r2SCAN+D4 gives PtLiTe in P3̄m1 a density of 8.85 g/cm3 and a total density of states (TDOS) at EF of 0.546 per eV per atom.
r2SCAN meta-GGA gives WMgN₂ in P6̄m2 a density of 10.05 g/cm3, an energy relative to the most stable decomposition products of 41 meV per atom and a cohesion energy of 5.85 eV per atom.
r2SCAN+rVV10 predicts that H₂SiCO in P6̄2m has a density of 1.93 g/cm3, an energy relative to the most stable decomposition products of 54 meV per atom and a cohesion energy of 5.07 eV per atom.
r2SCAN meta-GGA predicts that Ni3Pt6InSn2Sb6 in Cmcm has a density of 11.58 g/cm3, an energy relative to the most stable decomposition products of 14 meV per atom, a cohesion energy of 4.47 eV per atom and a total density of states (TDOS) at EF of 0.41 per eV per atom.
r2SCAN meta-GGA predicts that Hf2GeAs3 in P-4m2 has a density of 9.74 g/cm3, an energy relative to the most stable decomposition products of 20 meV per atom, a cohesion energy of 4.99 eV per atom and a total density of states (TDOS) at EF of 0.31 per eV per atom.
r2SCAN+rVV10 predicts that BaYbS2 in R-3m has a density of 5.92 g/cm3, an energy relative to the most stable decomposition products of 59 meV per atom and a cohesion energy of 5.07 eV per atom.
r2SCAN meta-GGA predicts that Co₂Tb₂I in P6₃/mmc has a density of 7.99 g/cm3, an energy relative to the most stable decomposition products of -47 meV per atom and a total density of states (TDOS) at EF of 0.44 per eV per atom.
r2SCAN meta-GGA gives FeAgS₂ in Pna2₁ a density of 4.54 g/cm3, an energy relative to the most stable decomposition products of -29 meV per atom and a cohesion energy of 3.80 eV per atom. When FeAgS2 (chalcopyrite, I-42d) is measured, the density is 4.53 g/cm³.
r2SCAN meta-GGA predicts that VTi₂Si₂ in P4/mbm has a density of 4.66 g/cm3, an energy relative to the most stable decomposition products of 56 meV per atom, a cohesion energy of 5.42 eV per atom and a total density of states (TDOS) at EF of 0.40 per eV per atom.
r2SCAN meta-GGA gives Mo₇HgSi₁₄N₂₈ in P6̄m2 a density of 5.07 g/cm3, an energy relative to the most stable decomposition products of 7 meV per atom, a cohesion energy of 5.85 eV per atom and a total density of states (TDOS) at EF of 0.02 per eV per atom.
r2SCAN meta-GGA predicts that Sn₂Ni in Fm3̄m has a density of 8.14 g/cm3, an energy relative to the most stable decomposition products of 14 meV per atom and a total density of states (TDOS) at EF of 0.37 per eV per atom.
r2SCAN+rVV10 gives Zr₄Tl₂Te₅ in P3m1 (no spin) a density of 8.04 g/cm3, a cohesion energy of 4.59 eV per atom and a total density of states (TDOS) at EF of 0.448 per eV per atom.
DFT (PBEsol) predicts that Sn₂Ni₆C in Fm3̄m has a density of 9.41 g/cm3, an energy relative to the most stable decomposition products of 24 meV per atom and a total density of states (TDOS) at EF of 0.53 per eV per atom.
r2SCAN meta-GGA predicts that TaIr5Ga2 in I4/mmm has a density of 18.50 g/cm3, a cohesion energy of 6.69 eV per atom and a total density of states (TDOS) at EF of 0.665 per eV per atom.
r2SCAN meta-GGA gives NbTi₄ZrNaSi₁₀As₂ in Pmm2 a density of 4.46 g/cm3, an energy relative to the most stable decomposition products of 31 meV per atom, a cohesion energy of 5.04 eV per atom and a total density of states (TDOS) at EF of 0.26 per eV per atom.
r2SCAN meta-GGA gives TmAgS2 in I41md a density of 6.66 g/cm3 and an energy relative to the most stable decomposition products of 18 meV per atom.
r2SCAN meta-GGA gives Co₄MgSi₂ in P4₂/mnm a density of 6.04 g/cm3, an energy relative to the most stable decomposition products of 89 meV per atom, a cohesion energy of 4.48 eV per atom and a total density of states (TDOS) at EF of 0.58 per eV per atom.
r2SCAN meta-GGA gives Cu₃Sb in P3̄ a density of 7.88 g/cm3, an energy relative to the most stable decomposition products of 106 meV per atom, a cohesion energy of 3.45 eV per atom and a total density of states (TDOS) at EF of 0.36 per eV per atom.
r2SCAN meta-GGA predicts that GdPaO4 in R-3m has a density of 9.43 g/cm3 and a cohesion energy of 7.60 eV per atom.
r2SCAN meta-GGA gives Y2SiPoO4 in Pbcm a density of 6.60 g/cm3, an energy relative to the most stable decomposition products of 53 meV per atom and a cohesion energy of 6.37 eV per atom.
r2SCAN meta-GGA predicts that BeTiB in P6₃/mmc has a density of 3.87 g/cm3, an energy relative to the most stable decomposition products of 87 meV per atom, a cohesion energy of 5.48 eV per atom and a total density of states (TDOS) at EF of 0.29 per eV per atom.
r2SCAN meta-GGA gives Ta₂CCl in R3̄m a density of 11.06 g/cm3, an energy relative to the most stable decomposition products of 109 meV per atom, a cohesion energy of 7.10 eV per atom and a total density of states (TDOS) at EF of 0.36 per eV per atom.
r2SCAN meta-GGA predicts that Sr2SbO2(PO4) in Cmc21 has a density of 4.39 g/cm3, an energy relative to the most stable decomposition products of 49 meV per atom and a cohesion energy of 5.37 eV per atom.
r2SCAN meta-GGA gives Nb₄TaS₄ in I4/m a density of 7.27 g/cm3, an energy relative to the most stable decomposition products of 35 meV per atom, a cohesion energy of 6.05 eV per atom and a total density of states (TDOS) at EF of 0.47 per eV per atom.
r2SCAN+U predicts that Sn₈TiThCr₇As₇O₄₈ in C2 has a density of 6.22 g/cm3.
r2SCAN meta-GGA predicts that Zr2BeGe2SiSe in P4/nmm has a density of 6.21 g/cm3, an energy relative to the most stable decomposition products of 69 meV per atom, a cohesion energy of 5.08 eV per atom and a total density of states (TDOS) at EF of 0.16 per eV per atom.
r2SCAN meta-GGA gives HfNb3C3 in I4132 a density of 9.00 g/cm3, an energy relative to the most stable decomposition products of 32 meV per atom, a cohesion energy of 7.67 eV per atom and a total density of states (TDOS) at EF of 0.41 per eV per atom.
r2SCAN meta-GGA predicts that Mg₅TeSe₃S in P2₁ has a density of 3.21 g/cm3, an energy relative to the most stable decomposition products of 16 meV per atom and a cohesion energy of 3.55 eV per atom.
r2SCAN meta-GGA predicts that ZrPd3 in I4/mmm has a density of 10.58 g/cm3, an energy relative to the most stable decomposition products of 56 meV per atom, a cohesion energy of 5.29 eV per atom and a total density of states (TDOS) at EF of 0.33 per eV per atom.
r2SCAN meta-GGA predicts that BeGeAs₂ in Pca2₁ has a density of 4.86 g/cm3, an energy relative to the most stable decomposition products of 6 meV per atom and a cohesion energy of 3.59 eV per atom.
r2SCAN meta-GGA gives TaInRa₂O₆ in Fm3̄m a density of 9.47 g/cm3, an energy relative to the most stable decomposition products of -81 meV per atom and a cohesion energy of 5.93 eV per atom.
r2SCAN+rVV10 predicts that Ir₃Mg₄Ba₂ in I4/mmm has a density of 7.69 g/cm3, a cohesion energy of 4.02 eV per atom and a total density of states (TDOS) at EF of 0.463 per eV per atom.